Simulation summary

[r2SCAN] Y6As2PS3 (space group C2/m): electric field gradient (EFG) Vzz at arsenic nuclei = 1.52 ×10²¹ V/m², quadrupole asymmetry parameter for arsenic = 0.11, As quadrupolar coupling constant CQ (absolute value) = 11.4 MHz, maximum arsenic nuclear quadrupole resonance (NQR) frequency = 5.72 MHz, electric field gradient (EFG) Vzz at phosphorus nuclei = 0.68 ×10²¹ V/m², quadrupole asymmetry parameter for phosphorus = 0.22
[r2SCAN] Sc2HfZn2 (space group Cmcm): electric field gradient (EFG) Vzz at hafnium nuclei = 9.49 ×10²¹ V/m², quadrupole asymmetry parameter for hafnium = 0.10, Hf quadrupolar coupling constant CQ (absolute value) = 774 MHz, maximum hafnium nuclear quadrupole resonance (NQR) frequency = 166 MHz
[r2SCAN] Nb2TiUO10 (space group Fddd): electric field gradient (EFG) Vzz at uranium nuclei = 74.0 ×10²¹ V/m², quadrupole asymmetry parameter for uranium = 0.13, electric field gradient (EFG) Vzz at titanium nuclei = -3.76 ×10²¹ V/m², quadrupole asymmetry parameter for titanium = 0.61, Ti quadrupolar coupling constant CQ (absolute value) = 22.4 MHz, maximum titanium nuclear quadrupole resonance (NQR) frequency = 4.62 MHz
[r2SCAN] MgV4AlC2 (space group P-6m2): electric field gradient (EFG) Vzz at magnesium nuclei = -1.32 ×10²¹ V/m², quadrupole asymmetry parameter for magnesium = 0.00, Mg quadrupolar coupling constant CQ (absolute value) = 6.35 MHz, maximum magnesium nuclear quadrupole resonance (NQR) frequency = 1.90 MHz, electric field gradient (EFG) Vzz at aluminum nuclei = -3.68 ×10²¹ V/m², quadrupole asymmetry parameter for aluminum = 0.00
[r2SCAN] Ti2AuZn (space group Pmmm): electric field gradient (EFG) Vzz at titanium nuclei = 2.17 ×10²¹ V/m², quadrupole asymmetry parameter for titanium = 0.09, Ti quadrupolar coupling constant CQ (absolute value) = 13.0 MHz, maximum titanium nuclear quadrupole resonance (NQR) frequency = 2.78 MHz, electric field gradient (EFG) Vzz at zinc nuclei = -4.81 ×10²¹ V/m², quadrupole asymmetry parameter for zinc = 0.12
[r2SCAN+rVV10] AgNTe2 (space group Cmmm): electric field gradient (EFG) Vzz at silver nuclei = 12.1 ×10²¹ V/m², quadrupole asymmetry parameter for silver = 0.10, electric field gradient (EFG) Vzz at nitrogen nuclei = -11.4 ×10²¹ V/m², quadrupole asymmetry parameter for nitrogen = 0.01, N quadrupolar coupling constant CQ (absolute value) = 5.65 MHz, maximum nitrogen nuclear quadrupole resonance (NQR) frequency = 4.25 MHz
[r2SCAN] Pd4Tm3Ge4 (space group Immm): electric field gradient (EFG) Vzz at palladium nuclei = -4.53 ×10²¹ V/m², quadrupole asymmetry parameter for palladium = 0.16, Pd quadrupolar coupling constant CQ (absolute value) = 72.3 MHz, maximum palladium nuclear quadrupole resonance (NQR) frequency = 21.6 MHz
[r2SCAN+rVV10] CeLa2K3Se6 (space group C2/m): electric field gradient (EFG) Vzz at lanthanum nuclei = 4.14 ×10²¹ V/m², quadrupole asymmetry parameter for lanthanum = 0.00, La quadrupolar coupling constant CQ (absolute value) = 20.6 MHz, maximum lanthanum nuclear quadrupole resonance (NQR) frequency = 4.42 MHz